* 2×1-reconstructed Si(001) with rebonded SB steps, otherwise H-terminated, reaction PH3(g) → PH2* + H* (dissociative adsorption) at the two atoms of the upper terrace's last dimer (bare Si and bare Si), cell cross-section 4.73 nm² parallel to the surface: r2SCAN+rVV10 ZPE correction to the activation barrier, relative to the adsorbed state -0.10 eV, ZPE(TS) − ZPE(separated reactants) 0.00 eV, zero-point vibrational contribution to ΔE_ads in the pre-reaction state 0.10 eV, zero-point vibrational energy (ZPVE) correction to the reaction energy of the product relative to the separated reactants 0.05 eV
* OH-functionalized amorphous SiO2 at 4.1 OH/nm², etch step (*O)2SiF2 + CHF3(g) → (*O)SiF3 + *OCHF2 (CHF3 breaking the Si-O back bond; once the site has reacted with 1 HF), reacting Si: initial d(Si-F) = 1.57, 1.58 Å, d(Si-O) = 1.60, 1.61 Å, 1.61 Å bond broken, 1.45 nm² supercell: r2SCAN+rVV10 (remark: one patch of a glass that a learned potential made; one site of one small amorphous model; the saddle may be that of another motion; the surface is metastable, as it has a lower form) zero-point energy correction to the barrier relative to the adsorbed reactant -0.05 eV, ΔZPE (separated reactants → TS) -0.04 eV